Computed values

Formula  Case  Theory  Remark  s-like net spin within the atom's PAW radius [electrons]  p component of the local spin magnetization in the PAW sphere [electrons]
a-InGaZnO₄ (low density, 5.53 g/cc)  O atom (neighbours Ga at 1.83 Å (which has 4 O), Zn at 1.88 Å (4 O), Zn at 1.92 Å (3 O); 2.6 Å from the defect) at interstitial H (charge 0; as H on metal; nearest metals Zn at 1.7 Å, Zn at 1.8 Å, Ga at 3.1 Å, Zn at 3.4 Å and Ga at 3.6 Å)  LAK on r2SCAN geometries  a learned potential made the glass; the structure isn't a minimum in HSE06; this form is never the stable one in HSE06  0.003  0.079